First-principles data

crystal; symmetry; case; functional; remark; result
tetragonal YOF; P4/nmm; Yᵢ; r2SCAN with HSE06 band edges; -; "triple donor level (+3/+2) above Ev 3.68 eV; triple donor level (+3/+2) below Ec 2.96 eV; double donor level (+2/+1) above Ev 4.18 eV; double donor level (+2/+1) below Ec 2.45 eV; donor level (+1/0) above Ev 5.35 eV; donor ionization energy (+1/0) 1.29 eV"
Ba3 O9 Sb2 Sr1; P1̄; K_Ba, 2i site at (0.36, 0.68, 0.6); r2SCAN with HSE06 band edges; further charges may be stable; "acceptor ionization energy (0/-1) 1.19 eV; acceptor level (0/-1) below Ec 3.93 eV"
Mg1 S3 Zn2; Imm2; S_Zn; HSE; -; "double acceptor level (-1/-2) above Ev 2.62 eV; double acceptor level (-1/-2) below Ec 1.07 eV"
I1 Mo1 O6 Rb1; Pna2₁; C_O, 4a site at (0.06, 0.52, 0.97); r2SCAN with HSE06 band edges; further charges may be stable; "transition level (+4/+2) above Ev 2.25 eV; transition level (+4/+2) below Ec 1.50 eV; transition level (+2/0) above Ev 2.85 eV; transition level (+2/0) below Ec 0.90 eV"